Computed values

Formula & Symmetry & Theory & Remark & top zone-centre optical mode [1/cm] \\
\hline
aluminum orthovanadate & F-43m & PET-OMAD-S (machine-learned potential) & without LO-TO splitting & 1027 \\
RbKLiAs & P2_1/m & DFT (PBEsol) & without LO-TO splitting & 476 \\